Calculated properties

r2SCAN ΔSCF on r2SCAN+rVV10 geometries run on monoclinic HfO2(001) hydroxylated to 7.6 bridged OH groups/nm², N atom (in C7H11HfN; bonded to 2 C and Hf, and to Hf of the surface) of the adsorbed product of the step O-H* + O-Hf(C5H5)(NMe2)2* → (O)2Hf(C5H5)(NMe2)* + HNMe2 (earlier: HfCp(NMe2)3 binds at O-H and loses NMe2 as HNMe2), adsorbate coverage of 0.95 per nm² (remark: its lab check passed, but had no case like this; the product may have lower forms) finished: N 1s core ionization energy (relative to the vacuum level of the surface with no adsorbate, calibrated using one experimental peak) = 402.96 eV
harmonic transition-state theory on rev-vdW-DF2 run on decomposition of surface-bound Rh(CH2CHCH2)3 to surface-bound Rh(CH2CHCH2)2(CH2CHCH) and H on Rh(211) with 7.3 coadsorbed CO per nm², surface cell area 1.78 nm² (remark: this method missed its lab check on clean surfaces' barriers; the barrier may be too high, as the path starts above the reactants' lowest state; any barrier to entering the layer is left out; may be too fast, as any rise to the separated fragments isn't counted) finished: log10 of the probability of reaction per impinging gas molecule at 300 °C, provided the layer does not block it = 0.0
r2SCAN on HSE06 geometries run on 4H-SiC (space group P63mc), Ti on Si's site next to interstitial O, 4H polytype, charge +1, spin 1/2, on the quasi-cubic site of Si, about Cs symmetry, nucleus: O with 1 C at 1.37 Å, 1 Si at 1.69 Å and 1 Ti at 1.93 Å, part of the defect, 1.37 Å from the atom with the most spin finished: oxygen-17 quadrupole coupling constant (QCC) = 8.78 MHz, atomic spin population (Voronoi partitioning) = 0.066 electrons
PBEsol (partly with r2SCAN force constants) + T-matrix and Boltzmann transport run on Ga1 In1 O4 Zn1 (space group #160), beryllium atom occupying a zinc lattice site, ordered host, 1×10²⁰ defects per cm³ in charge state 0 (remark: the same calculation in r2SCAN missed its lab check; the real, disordered material conducts heat much less well) finished: average rate of phonon scattering by defects at 0.5 THz = 0.023 ns⁻¹, average rate of phonon scattering by defects at 1 THz = 0.32 ns⁻¹, average rate of phonon scattering by defects at 1.5 THz = 1.9 ns⁻¹, average rate of phonon scattering by defects at 2 THz = 3.0 ns⁻¹
r2SCAN meta-GGA run on Zn on Hf's site near the interface of amorphous HfO2 on amorphous InGaZn4O7, 5.9 Å into the amorphous HfO2 from interface 1, at a site bonded to 6 O (remark: one site in one model; includes a wider rearrangement of the stack; involves a charge at which the stack's own anions bond to each other; not converged with the cell's size; the same calculation in HSE06 missed its lab check) finished: effective correlation energy U (negative for negative-U behavior), charge state -1 = -0.50 eV
r2SCAN ΔSCF on r2SCAN+rVV10 geometries run on pristine TiN (100) facet, surface Ti atom (bonded to 5 N, and to O of the adsorbate; 0.1 Å below the adsorbate-free surface's top heavy atom; one of 2 alike) beside intact adsorbed RuCpEt(CO)2, adsorbate coverage of 0.86 per nm² (remark: its lab check passed, but had no case like this) finished: binding energy offset of the titanium 2p3/2 photoemission peak from the substrate's own peak = 0.24 eV, Ti 2p3/2 BE shift from the substrate line (initial-state part only) = 0.35 eV, final-state contribution to the Ti 2p3/2 core-level shift relative to the substrate peak = -0.11 eV
r2SCAN+rVV10 run on α-In2Se3-type Al2Se3 bilayer with AcBbA BcCaB stacking and the fourfold-coordinated cations of both layers next to the interface, sites labeled bottom to top, uppercase for anions and lowercase for cations (remark: not checked against measurements) finished: interlayer distance between facing atomic planes = 3.366 angstrom, potential step (top vacuum minus bottom vacuum) = 7.7 mV, interlayer shear phonon frequency with the layers treated as rigid = 12.9 cm-1, out-of-plane rigid-layer mode frequency = 25.6 cm-1, V_top − V_bottom (mean electrostatic potential at each layer's atoms) = 5.3 mV, Δne transferred from the lower to the upper layer = 0.05 ×10¹² cm⁻²
RPBE//rev-vdW-DF2 run on Ru(CH2CHCHCH2)(PhEt) adsorbed on Ru(0001) precovered with 7.5 H per nm², 1.59 nm² cell, PhEt: ethylbenzene (remark: the same calculation in rev-vdW-DF2 missed its lab check on clean surfaces; a bond is so stretched that an adsorbate may be little more than its pieces) finished: surface binding energy of the adsorbate, Eb (negative if bound) = -0.33 eV, change in adsorption energy relative to the clean surface (positive = weaker binding) = 0.41 eV
rev-vdW-DF2 run on (101)-oriented alpha-cristobalite SiO2 with 4.9 Q3 Si-OH surface sites per nm², band of the Si-O stretch of O bonded to Ir and Si (mixed with the rock of CH2 bonded to two C; 2 modes per cell) at the reacting site after the step O-H* + Ir(EtCp)(cod) → O-Ir(cod)* + EtCpH (cod = 1,5-cyclooctadiene), cell area 1.6 nm² (remark: the product may have lower forms) finished: ⟨d⟩ of the stretching bonds = 1.607 angstrom
r2SCAN meta-GGA run on an O vacancy with added NH near the interface of Al2O3 on GaN(0001), 0.8 Å into the amorphous Al2O3 from interface 1, the Ga face, (0001), of GaN against Al2O3 (remark: one site in one model; this method missed its lab check) finished: nitrogen-hydrogen bond length, charge state 0 = 1.019 angstrom, N-H stretch harmonic vibrational frequency in the 0 charge state = 3451 cm-1, anharmonic N–H stretching frequency, charge state 0 = 3303 cm-1, harmonic ν(N-D) at q = 0 = 2521 cm-1, anharmonic N-D stretching frequency, charge state 0 = 2442 cm-1
ωB97M-V/SMD//B3LYP-D4 run on aq. reaction producing P(O)(OH)2(OGeH2OH) + SeH(GeH3) from H3PO4 + Se(GeH3)(GeH2OH), 1 mol dm⁻³ in pure water, undissociated forms, no explicit solvent (remark: checked against only a few measurements) finished: reaction free energy at 25 °C = 8.6 kJ mol⁻¹, ΔrE (electronic) = 9.5 kJ mol⁻¹
optB88-vdW//rev-vdW-DF2 run on reaction Si2Cl6* → 2 SiCl3* on Ni-terminated δ-Ni2Si(100) (axes b < a < c) precovered with 3.8 CO per nm², surface cell area 1.05 nm² (remark: the same calculation in rev-vdW-DF2 missed its lab check on clean surfaces' barriers; the layer rearranges into a higher form than its reference, and a lower one may exist; DFT didn't follow the whole path) finished: activation energy from the adsorbed reactant = 1.25 eV, transition-state energy referenced to the vapor-phase reactant = 0.35 eV
r2SCAN meta-GGA run on MoN (space group Pnma), V migration by the interstitial mechanism, axes b < c < a finished: q_Bader(V) at the transition state = 1.15 e, magnetic moment of V at the transition state = 0 Bohr magnetons, defect relaxation volume in the saddle-point configuration = 19.0 Å3, d_min(V-N) at the TS = 1.88 angstrom, d_min(V-Mo) at the TS = 1.98 angstrom
PBEsol on rescaled r2SCAN geometries run on Os (space group P63/mmc), free-standing 0.65 nm thick (0001) film, 3 atomic layers, with 7.7 H atoms/nm² adsorbed in an ordered layer on the top face (remark: not checked against measurements) finished: surface binding energy per adsorbed H atom with respect to ½ H2 (negative if favourable, not ZPE-corrected) = -0.61 eV
r2SCAN meta-GGA run on a-InGaZnO (In:Ga:Zn = 1:2:1), Ga atom (with a share of the trapped electrons; neighbours O at 1.93, 1.94, 1.97 and 2.06 Å; nearest metal In at 2.72 Å; 1.79 Å from the defect) at an O vacancy with one H 3.3 Å away (charge -1; as H on metal; the missing O was bonded to 2 Ga and 1 Zn; the metals nearest to the vacant site are In at 1.5 Å, Ga at 1.8 Å, Zn at 2.1 Å, In at 3.2 Å and Ga at 3.3 Å) (remark: not checked against measurements; a learned potential made the glass; metals trap two of the electrons, and in HSE06 such forms are almost never as stable as charge +1; without the cell's charged background, about 0.2 eV higher per unit of positive charge; with the core hole its sign may differ) finished: Ga 1s binding energy shift in the initial-state approximation, relative to the Ga mean in the pristine film = -0.04 eV, initial-state Ga 1s core-level binding energy shift relative to the same atom in the defect-free structure = 0.11 eV
ωB97M-V/C-PCM//B3LYP-D4 run on reaction in which H2O2 oxidises the Ge–Ge bond of the germanium model fragment GeH2(GeH3)-GeH3 in an aqueous medium, [etchant] = 1 mol/L, no additional explicit waters, single-step oxidation (remark: this method missed its lab check) finished: Gibbs free energy of the reactant complex relative to the separated reactants at 25 °C = 33.2 kJ mol⁻¹, free energy of the product complex with respect to the isolated reactants at 25 °C = -326.6 kJ mol⁻¹
r2SCAN+rVV10 run on Na2Si2O5 (amorphous), one H2O molecule, at one cell's bottleneck, in a ring of 1 Na, 5 Si and 6 O atoms, centred 2.21 Å from the nearest atom of the undisturbed glass, closest contact H to O 1.58 Å (remark: not checked against measurements; a learned potential made the glass; for the intact gas, which may also react with the glass; a lower path may be missing) finished: activation energy for permeation, from the gas phase to the top of the easiest path through the glass = 0.03 eV, diffusion barrier (highest point on the lowest-barrier path through the glass, relative to the lowest-energy site) = 1.35 eV, zero-point energy correction to the permeation barrier = 0.14 eV
r2SCAN+rVV10 run on H-terminated Ge(110) except at the reaction site, reaction B(CH3)3(g) → B(CH3)2* + CH3* (dissociative adsorption) at two bonded surface atoms (bare Ge and bare Ge), 1.36 nm² surface cell finished: interatomic distance of the newly created B-Ge bond in the reaction product = 2.09 angstrom, interatomic distance of the newly created C-Ge bond in the reaction product = 1.97 angstrom
transition-state theory on r2SCAN+rVV10 run on amorphous Si3N4 with F and NH surface densities of 4.3 and 4.3 nm⁻², respectively, etch step (*N)SiF3 + HF(g) + HF(g) → *NH + HF(g) + SiF4(g) (HF breaking the last Si-N back bond, with a second HF as the proton's relay; once the site has reacted with 2 HF), Si site, reactant r(Si-F) = 1.57, 1.57, 1.58 Å and r(Si-N) = 1.68 Å, rupture of the 1.68 Å bond, A_cell = 1.16 nm² (remark: this method missed its lab check on barriers; a higher saddle may lie on the way; a proton is already shared or passed in the adsorbed state; its edge-sharing tetrahedra may be unusually reactive; one patch of a glass that a learned potential made; one site of one small amorphous model; the reference surface relaxed to a lower form; the surface is metastable, as it has a lower form) finished: log10 of the elementary-step rate constant in s⁻¹ from the adsorbed state at T = 25 °C = -10.9, log10 of the elementary-step rate constant in s⁻¹ from the adsorbed state at T = 250 °C = -1.0, log10 of the elementary-step rate constant in s⁻¹ from the adsorbed state at T = 600 °C = 4.3
PBEsol on HSE06 geometries run on sapphire (Al2O3), lanthanum atom occupying an aluminum lattice site paired with a lanthanum atom occupying an aluminum lattice site, charge +1, spin 1/2, about C1 symmetry, nucleus: La with 10 O at 2.15 to 3.01 Å, part of the defect, 4.11 Å from the atom with the most spin (remark: the isotropic part lacks core polarization) finished: A_iso(¹³⁹La) = -7.80 MHz, anisotropic ¹³⁹La hyperfine coupling constant b (A∥ = a + 2b) = 67.9 MHz
r2SCAN+rVV10 run on PH3 adsorbed on fluorinated MgO(111), with 13.1 bridging F per nm², coverage 1.09 per nm², intact finished: shortest nonbonded P···F distance between adsorbate P and surface F = 3.12 angstrom, largest change in phosphorus-hydrogen bond length on adsorption = 0.001 angstrom
DD-PBE0 on HSE06 geometries run on hexagonal GeO2, magnesium atom occupying a germanium lattice site, charge +1, spin 3/2, about C2 symmetry, nucleus: Ge with 4 O at 1.73 to 1.75 Å, 4.03 Å from the atom with the most spin, mean of 2 alike (remark: a lower, rearranged state exists; the ground state is unsure; the isotropic part lacks core polarization) finished: isotropic ⁷³Ge hyperfine constant = 4.88 MHz, b(⁷³Ge) (hyperfine tensor with A∥ = a + 2b) = -0.04 MHz
LAK on r2SCAN geometries run on amorphous In-Ga-Zn oxide (In:Ga:Zn = 10:1:1), O atom (bonded to 2 In and 1 Ga at 1.90 to 2.17 Å), defect-free, quenched sample 7 (remark: such values missed their lab check; a learned potential made the glass) finished: ¹⁷O QCC (C_Q) = 4.61 MHz
ωB97M-V/SMD//B3LYP-D4 run on aqueous oxidation of the Ge-Ge bond of Ge(OGeH3)2(GeH3)-GeH3 (a cluster model of germanium under its native oxide) by HO2⁻, 3 extra explicit H2O, [etchant] = 1 M, multistep oxidation pathway (remark: this method missed its lab check; the change with temperature is unreliable; ωB97M-V's barriers for Ge and SiGe are far above those from measured etch rates) finished: Gibbs free energy barrier at 80 °C (largest rise from the reactants or any preceding minimum) = 85.3 kJ mol⁻¹, log10 k (Eyring, per bond, k in s⁻¹, 80 °C, 1 M etchant) = 0.2
r2SCAN on HSE06 geometries run on wurtzite ZnO (space group P63mc), N on O's site next to S on O's site, charge +2, spin 1/2, about C1 symmetry, nucleus: Zn with 3 O at 1.95 to 1.97 Å and 1 N at 2.05 Å, 2.05 Å from the atom with the most spin finished: zinc-67 nuclear quadrupole coupling constant (NQCC) = 14.6 MHz, atomic spin population (Voronoi partitioning) = 0.007 electrons
r2SCAN molecular dynamics run on Cl/Si(111) with one Cl atop every surface Si atom, one impact of a neutral 25 eV Ar atom, θi = 0°, b = 1.72 Å from Cl at +2.1 Å and 1.72 Å from Si at 0 Å relative to the top, T_slab = 0 K (remark: one trajectory, not a mean) finished: total kinetic energy of the atoms remaining at the end of the 702 fs trajectory = 5.22 eV, ΔE_pot at end of run (702 fs) = 5.08 eV, energy dissipated by the damping representing the surrounding solid by the end of the 702 fs run = 11.96 eV
r2SCAN on HSE06 geometries run on hexagonal La2O3, strontium atom occupying a lanthanum lattice site paired with a fluorine atom occupying an oxygen lattice site, charge +1, spin 1/2, on the O site with 6 La at a mean 2.73 Å, about C1 symmetry, nucleus: La with 7 O at 2.31 to 2.83 Å, 2.83 Å from the atom with the most spin (remark: a lower, rearranged state exists) finished: atomic spin population (Voronoi partitioning) = -0.003 electrons
r2SCAN meta-GGA run on N1 V1 (space group #187), vacancy-mediated zirconium diffusion, occupying the V lattice site, associated with a missing V atom (remark: a structure wasn't relaxed in its final electronic state) finished: q_Bader(Zr) at the transition state = 2.00 e, magnetic moment of Zr at the transition state = 0.04 Bohr magnetons, defect relaxation volume in the saddle-point configuration = 8.6 Å3, d_min(Zr-N) at the TS = 2.11 angstrom, d_min(Zr-V) at the TS = 2.68 angstrom
CCSD(T)//ωB97X-D3(BJ) run on protonolysis reaction Ti(CH3)Cl3(g) + HI(g) → TiCl3I(g) + CH4(g) (remark: the same calculation in ωB97M-V missed its lab check on transition metals' reaction enthalpies) finished: enthalpy of reaction at 298 K = -152.3 kJ mol⁻¹
r2SCAN+rVV10 run on Y2Si2O7 (amorphous), reaction Si-O + NH3 → Si-NH2 + H-O of one molecule with one Si-O bond, single Si–O bond (1.61 Å) selected for a low-lying transition state, with the Si under attack coordinated by 4 O and the leaving O coordinated by 1 Si + 2 Y, angles to the bond 120° and 130°, product state (remark: a learned potential made the glass; other bonds change too; the attacked bond doesn't fully break) finished: partial charge of the attacked silicon from Bader analysis = 3.22 e, AIM charge on the departing oxygen atom = -1.46 e, partial charge (Bader) on the molecule's N = -1.63 e, QTAIM charge of the transferred H atom = 0.63 e
rev-vdW-DF2 run on surface reaction AlH(CH3)2(a) → AlH(CH3)(a) + CH3(a) on Al-terminated θ-CuAl2(001) in the presence of preadsorbed Cl (9.6 atoms nm⁻²), surface cell area 1.46 nm² (remark: this method missed its lab check on clean surfaces' barriers; the surface itself rearranges; the layer rearranges into a higher form than its reference, and a lower one may exist; the layer has a lower arrangement that the search missed; the barrier may be too high, as the path starts above the reactants' lowest state; may include a further rebuilding of the surface) finished: activation energy from the adsorbed reactant = 1.00 eV
r2SCAN+rVV10 run on unsupported (001) slab of rutile TiO2 (space group P42/mnm) containing 10 cation layers, 2×2 cell, on both faces each of 4 O replaced by 2 F, 84 Å² cell (remark: not checked against measurements) finished: ECN of cation layer 1 from each surface, averaged over the two sides = 4.5, ECN of cation layer 2 from each surface, averaged over the two sides = 5.5, ECN of cation layer 3 from each surface, averaged over the two sides = 5.6, ECN of cation layer 4 from each surface, averaged over the two sides = 5.85, ECN of cation layer 5 from each surface, averaged over the two sides = 5.9